Calculated properties

r2SCAN (VASP) run on O adsorbed on monolayer Pt on Ru(0001) after exposure to 30 L of O₂ at 200 K finished: adsorption energy of the last O atoms added = -0.43 eV, average adsorption energy per O atom = -0.37 eV
r2SCAN (VASP) run on O/Nb(110) after exposure to 33.6 L of O₂ at 450 K finished: adsorption energy of the last O atoms added = -4.67 eV, average adsorption energy per O atom = -4.90 eV
the mean of r2SCAN and BEEF-vdW run on O/Ir(111) after exposure to 30 L of O₂ at 200 K finished: adsorption energy of the last O atoms added = -1.26 eV, average adsorption energy per O atom = -1.38 eV
BEEF-vdW (VASP) run on oxygen on a monolayer of Rh on Ir(111), after 30 L of O2 at 400 K finished: adsorption energy of the last O atoms added = -1.34 eV, average adsorption energy per O atom = -1.58 eV
r2SCAN (VASP) run on O/Rh(111) after exposure to 270 L of O₂ at 665 K finished: adsorption energy of the last O atoms added = -1.06 eV, average adsorption energy per O atom = -1.78 eV
r2SCAN (VASP) run on oxygen on a monolayer of Pt on Ir(111), after 100 L of O2 at 300 K finished: adsorption energy of the last O atoms added = -0.73 eV, average adsorption energy per O atom = -0.66 eV
BEEF-vdW (VASP) run on oxygen on V(110), after 300 L of O2 at 600 K finished: adsorption energy of the last O atoms added = -2.25 eV, average adsorption energy per O atom = -4.05 eV
r2SCAN (VASP) run on O/Ti(0001) after exposure to 37 L of O₂ at 400 K finished: adsorption energy of the last O atoms added = -6.09 eV, average adsorption energy per O atom = -6.20 eV